Formula, Space group, Method, Result
ZrSn4S8Se2, "P3m1, no. 156", DFT-LDA, calculated widest gap near the Fermi level 0.440 eV; calculated gap between filled and empty levels 0.440 eV
Cd2Zn6SeS5Te2, "Cmm2, no. 35", PET-OMat-S (machine-learned potential), volume 24.3 Å³ per atom